DFT results

formula, symmetry, case, method, remark, result
diamond (C), -, Cl_i center, HSE06, a lower state may be missing; this method missed its lab check on levels, zero phonon line (hole capture at charge -1) 3.03 eV; relaxation energy (hole capture at charge -1) 0.18 eV; mean phonon energy (hole capture at charge -1) 117 meV; lower bound on the Huang Rhys factor (hole capture at charge -1) 1.6; classical barrier to nonradiative capture (hole capture at charge -1) 11.13 eV; emission peak if radiative (hole capture at charge -1) 2.85 eV
"Si(nPr)Cl3 adsorbed on TiN(111), with a full layer of O in the places of the next N", -, "undissociated, 1.08 molecules/nm²", r2SCAN+rVV10, an idealized termination, deformation energy of the surface 0.00 eV; deformation energy of the adsorbate 0.01 eV; interaction energy of the deformed adsorbate and surface -0.58 eV; nonlocal dispersion term of the adsorption energy -0.48 eV
SiGe (F-43m) with Ga replacing 3.7% of the Ge atoms (8.7×10²⁰ cm⁻³), -, "periodically doped ordered alloy, neutral impurities, r2SCAN cell parameters from before doping, excluding SOC", TASK on r2SCAN geometries, not checked against measurements, Fermi level below the valence band edge (undoped host with as many holes in jellium) 0.364 eV
"ZrO2, polar orthorhombic phase (Pca21)", -, "single-domain (011) epitaxial film at 0% in-plane biaxial strain, 1 ∥ long axis, 3 ∥ polarization defined relative to the fluorite phase", r2SCAN+rVV10, -, clamped-ion piezoelectric constant e33 0.66 C/m²; internal-strain part of the piezoelectric constant e33 -2.32 C/m²; clamped-ion elastic constant C33 423 GPa
decomposition step of surface-bound cyclic CH(O)CHCHCHCHCH to cyclic CCHCH(O)CHCHCH plus adsorbed H on Ru(10-15), -, -, harmonic transition-state theory on rev-vdW-DF2, this method missed its lab check on barriers, "log10 of the forward rate constant in s⁻¹ (200 °C) 7.3; log10 of the forward rate constant in s⁻¹ (300 °C) 8.3; log10 of the forward rate constant in s⁻¹ (400 °C) 9.0; log10 of the backward rate constant in s⁻¹ (300 °C, per site at unit coverages) 7.2"
B diffusion away from the bulk at the Al-terminated Al3Ta(110) surface, -, "1.4 × 10¹⁴ B atoms/cm², migration from the most favorable site 2.15–5 Å deep to the most favorable one no deeper than 2.15 Å", r2SCAN+rVV10 on rescaled rev-vdW-DF2 geometries, not checked against measurements, overall barrier (without zero-point energy) 2.38 eV
Mg-doped rutile TiO2 with 1 Mg replacing Ti and 1 O vacancy per 12 formula units, -, "most stable configuration found, fully relaxed, Pm symmetry, ideal rutile axes, a ≤ b", LDA, "the same calculation in r2SCAN+rVV10 missed its lab check; the cell is polar, so this may be a frozen ferroelectric's response; undoped rutile TiO2 comes out much too soft", soft-mode frequency along a 80 cm-1; soft-mode frequency along b 80 cm-1; soft-mode frequency along c 42 cm-1; soft-mode share of the ionic permittivity along a 0.15; soft-mode share of the ionic permittivity along b 0.15; soft-mode share of the ionic permittivity along c 0.26
"vacancy-compensated Sc-doped Pca2₁ Hf0.5Zr0.5O2, Sc on 6.25% of cation sites and vacancies on 1.56% of O sites", -, "Hf15Zr15Sc2O63 SQS (one configuration), (111) film strained biaxially by +2%, collective polarization reversal, o-t-o path", HSE06 on r2SCAN+rVV10 geometries, -, calculated band gap (at the transition state) 5.37 eV
bare bixbyite In2O3(111), -, "etch step HBr(g) → Br (on 3 In) + H (on 1 O) (HBr splitting its H-Br bond, starting over In and O), 1.78 nm² cell", ωB97M-V//r2SCAN+rVV10, not checked against measurements, reaction energy (from the separated reactants to the product) -3.11 eV
wurtzite AlN with Zn on 16.7% of the cation sites and Ti on 16.7% of the cation sites, -, "(0001) film at -3% biaxial strain, one quasi-random Al32Zn8Ti8N48 cell", PBEsol, the same calculation in r2SCAN+rVV10 missed its lab check, optical permittivity perpendicular to c 5.81; optical permittivity along c 6.17
a-Ga-Zn-O (cation ratio Ga:Zn = 1:1), -, "O atom (neighbours Ga at 1.84 Å (which has 4 O), Ga at 1.87 Å (4 O), Zn at 1.98 Å (3 O); 3.26 Å from the defect) at an O vacancy (charge +1; the missing O was bonded to 1 Ga and 2 Zn; nearest metals Zn at 1.6 Å, Zn at 2.0 Å, Ga at 2.8 Å, Ga at 3.2 Å and Ga at 3.4 Å)", r2SCAN, a learned potential made the glass; this form is never the stable one in HSE06, net s spin on the atom (in its PAW sphere) 0.005 electrons; net p spin on the atom (in its PAW sphere) 0.038 electrons
free-standing (111) slab of polar orthorhombic (Pca21) HfO2 with 2 cation layers, -, "polar axis [001], no adsorbates", r2SCAN+rVV10, this method missed its lab check, change from the bulk in the spacing between cation layers 1 and 2 (counted from the polarization's positive face) -0.5 %
CF3C(O)O* → CF3* + CO2* on Rh(111), -, -, rev-vdW-DF2, -, C-C distance in the transition state (breaking bond) 2.04 Å; magnitude of the transition state's imaginary frequency (rigid slab) 329 cm-1; net Bader charge on the adsorbate in the transition state -0.87 e; zero-point correction to the forward barrier -0.12 eV
pristine (111) face of Cu2O, -, "ordered monolayer of the sulfonic acid C10H5F17O3S (R-SO3H → RSO3* + H*, R = 1H,1H,2H,2H-perfluorodecyl, H* on a surface anion), surface density 1.61 molecules per nm², 1 in each cell", optB88-vdW on rev-vdW-DF2 geometries, not checked against measurements; a non-stoichiometric surface may be more stable; includes a rearrangement of the surface, "reaction energy per molecule (from the uncoated surface and the gas, negative if favourable) -3.14 eV"
adsorbate-free Pt (111) facet, -, "Cl atom (bonded to 3 Pt of the surface) of the adsorbed product of the step HfCl4 → HfCl3* + Cl*, coverage 0.94 × 10¹⁴ cm⁻²", r2SCAN on r2SCAN+rVV10 geometries, the program warned about the relaxation's electronic state; the product may have lower forms, "Bader charge of Cl (ground state) -0.29 e; Bader charge of Cl (with the core hole, counting its charge) 0.04 e; adsorbate's gain of Bader electrons with the core hole (which overstates the charge transfer) 0.70"
orthorhombic Au2Ga, Cmc21, "r²SCAN geometry, a < c < b setting", LAK + Boltzmann transport with a constant relaxation time, the same calculation in r2SCAN missed its lab check on Hall coefficients for a constant mean free path, ordinary weak-field Hall coefficient at 295 K (negative if electron-like) (field along a) -3.38 ×10⁻¹⁰ m³/C; ordinary weak-field Hall coefficient at 295 K (negative if electron-like) (field along b) 1.94 ×10⁻¹⁰ m³/C; ordinary weak-field Hall coefficient at 295 K (negative if electron-like) (field along c) 2.53 ×10⁻¹⁰ m³/C; ordinary weak-field Hall coefficient at 295 K (negative if electron-like) (averaged over directions) 0.364 ×10⁻¹⁰ m³/C
the aqueous half-reaction [MoOF5(OH)]²⁻ + e⁻ ⇌ [MoOF5(OH)]³⁻, -, -, ωB97M-V/C-PCM//B3LYP-D4 with no outer waters and a literature proton hydration energy, the same calculation in ωB97M-V/SMD missed its lab check, standard reduction potential vs SHE -1.10 V
TiCl adsorbed on Si-terminated C49-TiSi2(021) (axes a < c < b), -, -, optB88-vdW//rev-vdW-DF2, the same calculation in rev-vdW-DF2 missed its lab check, "formation energy (against Ti(s), HCl(g) and H2(g)) -2.69 eV"
bare MgO(100), -, "reaction MgCl2(NH3)* + 2 H* (on O) → Mg vacancy holding 2 H + MgCl2(NH3)(g) at a top Mg atom (originally bonded to 5 O), 1.41 nm² cell", RPBE//r2SCAN+rVV10, not checked against measurements; a state may be metastable, desorption energy of the etch product 1.43 eV
(-111) surface of β-ZrF4, -, "reaction Zr* + 4 F* + Al(CH3)3(g) → Zr vacancy + ZrF3(CH3)(g) + AlF(CH3)2(g) at a top Zr atom (originally bonded to 6 F), A = 1.80 nm² per surface cell", r2SCAN+rVV10, this method missed its lab check on which materials etch, overall reaction energy per atom removed 2.96 eV
adsorbate-free Ir (111) facet, -, "N atom (in FN; bonded to F, and to Ir of the surface) of reacted NF3 (split into FN (on Ir) and 2 × F (on Ir)), coverage 0.98 × 10¹⁴ cm⁻²", r2SCAN+rVV10, other products may be lower, bond length N-F 1.40 Å; bond length N-Ir (to the surface) 1.79 Å; height above the adsorbate-free surface's top heavy atom 2.1 Å
hydroxylated α-Al2O3(0001) (15.3 bridging OH/nm²), -, "surface O atom (bonded to H and 2 Al, and to Ti of the adsorbate; donating 2 H bonds to O; level with the adsorbate-free surface's top heavy atom; one of 3 alike) beside intact adsorbed TiBr4, coverage 0.73 × 10¹⁴ cm⁻²", r2SCAN on r2SCAN+rVV10 geometries, -, "Bader charge of O (ground state) -1.47 e; Bader charge of O (with the core hole, counting its charge) -0.94 e; range of the initial-state O 1s shifts over the like atoms (highest less lowest) 0.34 eV"
amorphous SiO2 with a surface OH concentration of 4.1 per nm², -, "reaction O-H* + Si2H6 → O-SiH3* + SiH4 (first ligand exchange), lateral cell area of 1.45 nm²", transition-state theory on ωB97M-V//r2SCAN+rVV10 with a CCSD(T) cluster correction, r2SCAN+rVV10 missed its lab check on barriers; one patch of a glass that a learned potential made, "log10 of the rate of crossing the barrier in s⁻¹ (from the gas at 1 Torr, per free site, 100 °C) -18.9; log10 of the rate of crossing the barrier in s⁻¹ (from the gas at 1 Torr, per free site, 200 °C) -14.6; log10 of the rate of crossing the barrier in s⁻¹ (from the gas at 1 Torr, per free site, 300 °C) -11.8; log10 of the rate of crossing the barrier in s⁻¹ (from the gas at 1 Torr, per free site, 400 °C) -9.8; log10 of the rate constant of crossing the barrier in s⁻¹ (from the adsorbed state, 100 °C) -15.3; log10 of the rate constant of crossing the barrier in s⁻¹ (from the adsorbed state, 200 °C) -9.6"
gaseous WOI⁻, -, "triplet, anion of: iodooxotungsten", ωB97M-V//ωB97X-D3(BJ), "the singlet is spin-contaminated, so the true gap is probably about twice this; a ground state's spin is unsure", electronic energy of the singlet relative to the triplet 0.36 eV